Simulation summary

Calculations on the (001) surface of BaSrLuTaO6 (I-4) (against: Si) with band alignment (HSE06, as a correction to r2SCAN) yield a CBO with respect to Si (HSE06) of 4.01 eV, a HSE06 hole injection barrier from silicon of 0.19 eV and a lowest barrier to carrier injection from silicon with the HSE06 hybrid functional of 0.19 eV.